Computed values

formula  symmetry  functional  result
LaScPd2Zn2  #164  DFT (r2SCAN)  wavelength (dip in reflectance) 480 nm; reflectance (dip in reflectance) 41 %
Hf3ZrN  Cm  DFT (r2SCAN)  states at the Fermi level 0.30 per eV per atom
Ti3Fe4Zn  #123  r2SCAN + SOC  magnetic anisotropy constant 0.55 MJ/m³; magnetic anisotropy energy 0.092 meV per magnetic atom; magnetic anisotropy field 2.9 T; magnetic hardness parameter 1.72; bound on the energy product 47 kJ/m³; spin magnetisation 0.48 T
CsPrCdTe3  #63  r2SCAN+rVV10  nearest neighbours (Cd–Te) 2.81 Å; nearest neighbours (Pr–Te) 3.21 Å; nearest neighbours (Cs–Te) 3.81 Å
SrAg4P2  #166  DFT (r2SCAN)  shear modulus 23.7 GPa; Young's modulus 64.1 GPa; Poisson ratio 0.35; density 6.94 g/cm³; hydrostatic bulk modulus 70.9 GPa; universal anisotropy index 3.2
Na3Cr2P3S12  #14  DFT (r2SCAN)  electron mass (at 28° from [101]) 6.7 m_e; electron mass (along b) 12 m_e
Li3BiO4  P42/mnm  hybrid DFT (HSE06)  calculated band gap 2.69 eV
LiFeF6  #102  r2SCAN+U  magnetisation 0.38 T
YRhSn  Pnma  DFT (r2SCAN)  mean Bader basin volume (Y) 15.7 Å³; mean Bader basin volume (Rh) 24.7 Å³; mean Bader basin volume (Sn) 23.1 Å³
beta-titanium hydrogen phosphate  -  r2SCAN+rVV10 shifted to the HSE06 gap  refractive index at 589 nm (at 5° from c) 1.74; refractive index at 589 nm (along b) 1.77; refractive index at 589 nm (nearly perpendicular to the bc plane) 1.80
Ni2Ru4Pt3  C2/m  DFT (r2SCAN)  absorption of a small sphere in water (400 to 700 nm) 6.5 μm²/μm³; absorption of a small sphere in water (700 to 1350 nm) 1.5 μm²/μm³
La3SbSe2  #164  r2SCAN+rVV10  plasma frequency 3.45 eV; rms Fermi velocity 5.47 ×10⁵ m/s; resistivity times mean free path 23.8 ×10⁻¹⁶ Ω m²; lowest plasma frequency 3.31 eV; highest plasma frequency 3.52 eV; resistivity times mean free path along best axis 22.3 ×10⁻¹⁶ Ω m²
ZnMn5Cl12  #12  r2SCAN+U+rVV10 shifted to the HSE06 gap  onset of direct absorption at 1 per μm 5.49 eV; calculated onset above band gap 0.90 eV; onset of direct absorption at 10 per μm 6.39 eV; direct absorption at 589 nm 0.00 per μm; efficiency of an ideal solar cell 0.5 μm thick by direct absorption 0.0 %
FrNiInF6  Imma  r2SCAN+U shifted to the HSE06 gap  refractive index at long wavelengths 1.52; electronic permittivity 2.31; refractive index at 589 nm 1.53; birefringence at long wavelengths 0.016; birefringence at 589 nm 0.017; Abbe number 67
Y4SiSe3  #65  DFT (r2SCAN)  electrons per atom (filled shells, Y 4d) 2.1; electrons per atom (filled shells, Si 3p) 3.3; band centre from the Fermi level (filled shells, Si 3p) -2.14 eV; electrons per atom (filled shells, Se 4p) 4.7; band centre from the Fermi level (filled shells, Se 4p) -4.87 eV
K3Ba2PaS6  #12  r2SCAN+rVV10  elastic constant (C46) 4.4 GPa